DFT results

* adsorbed Cu monomer on a pseudomorphic Ir double layer on Ru(0001): PBEsol (remark: the same calculation in r2SCAN+rVV10 missed its lab check on metal adatoms; the added element's arrangement is assumed) adsorption energy relative to the free atom (negative = bound) -3.670 eV
* a single P adatom on Mo(110): RPBE (remark: not checked against measurements) adsorption energy relative to the free atom (negative = bound) -5.375 eV
* isolated Au adatom on Al(111): r2SCAN+rVV10 (remark: this method missed its lab check on metal adatoms) adsorption energy relative to the free atom (negative = bound) -3.699 eV
* single Cu adatom on Pt-substituted Co(0001) (Pt in 1/4 of the top layer): RPBE (remark: the same calculation in r2SCAN+rVV10 missed its lab check on metal adatoms; the added element's arrangement is assumed) adsorption energy relative to the free atom (negative = bound) -2.468 eV
* single Ru adatom on Sb-substituted Cu(111) (Sb in 1/4 of the top layer): RPBE (remark: the same calculation in r2SCAN+rVV10 missed its lab check on metal adatoms; the adatom is metastable, as it's lower once it enters or rearranges the surface; the added element's arrangement is assumed) adsorption energy relative to the free atom (negative = bound) -3.065 eV
* single Cu adatom on Al-substituted W(110) (Al in 1/4 of the top layer): PBEsol (remark: the same calculation in r2SCAN+rVV10 missed its lab check on metal adatoms; the added element's arrangement is assumed) adsorption energy relative to the free atom (negative = bound) -3.870 eV
* isolated Nb adatom on 2 ML of pseudomorphic Nb on Ta(110): PBEsol (remark: the same calculation in r2SCAN+rVV10 missed its lab check on metal adatoms; functionals disagree on its spin; the added element's arrangement is assumed) adsorption energy relative to the free atom (negative = bound) -6.125 eV
* isolated Co adatom on Pd(111): r2SCAN+rVV10 (remark: this method missed its lab check on metal adatoms; the slab's magnetism may be an artefact) adsorption energy relative to the free atom (negative = bound) -3.776 eV